Simulation summary

When Mn2PtNi5 in P4/mmm is calculated with r2SCAN (remark: doubtful: it includes the strain energy of another functional's geometry), the enthalpy of formation is -0.3 eV atom⁻¹.

We ran optB86b-vdW on YScAlN3 in I4mm, No. 107 (remark: doubtful: it includes the strain energy of another functional's geometry) and found that its enthalpy of formation is -1.6 eV atom⁻¹.

When HgCdSeTe in P4/mmm is calculated with PBE (remark: doubtful: it includes the strain energy of another functional's geometry), the enthalpy of formation is -0.2 eV atom⁻¹.

We ran MACE-MPA-0 (machine-learned potential) on rhombohedral barium bismuthate and found that its enthalpy of formation is -2.0 eV atom⁻¹.

When Hf4TiO10 in C2/m, No. 12 is calculated with MACE-MPA-0 (machine-learned potential), the enthalpy of formation is -3.5 eV atom⁻¹.

When NbGeC2 in P3m1, No. 156 is calculated with WC (remark: doubtful: it includes the strain energy of another functional's geometry), the enthalpy of formation is 0.2 eV atom⁻¹.

When HgZnNCl in P3m1, No. 156 is calculated with r²SCAN+D3(BJ) (remark: doubtful: it includes the strain energy of another functional's geometry), the enthalpy of formation is 0.1 eV atom⁻¹.

When Sr2ZrTiO6 in Pmm2 is calculated with PBEsol, the enthalpy of formation is -3.3 eV atom⁻¹.

When In2AlP2Sb in P3m1, No. 156 is calculated with SCAN (remark: doubtful: it includes the strain energy of another functional's geometry), the enthalpy of formation is -0.3 eV atom⁻¹.

When Ag3Pt3Si2 in Pmmm, No. 47 is calculated with PBE (remark: doubtful: it includes the strain energy of another functional's geometry), the enthalpy of formation is 0.0 eV atom⁻¹.

When NaSnFe2F9 in C2/c, No. 15 is calculated with PBE+U, the enthalpy of formation is -2.7 eV atom⁻¹.

We ran LDA on AgLi3H8N4 in I-4, No. 82 (remark: doubtful: it includes the strain energy of another functional's geometry) and found that its enthalpy of formation is -0.5 eV atom⁻¹.

When C54 titanium digermanide is calculated with PET-OMat-S (machine-learned potential), the enthalpy of formation is -0.4 eV atom⁻¹.

When Pb2HfTiO6 in P4/mmm is calculated with LAK, the enthalpy of formation is -2.8 eV atom⁻¹.

We ran r2SCAN on GeSi3C6 in R3m, No. 160 (remark: doubtful: it includes the strain energy of another functional's geometry) and found that its enthalpy of formation is 0.7 eV atom⁻¹.

When Pb3V2Ge4O14 in P321 is calculated with PBE+U, the enthalpy of formation is -2.0 eV atom⁻¹.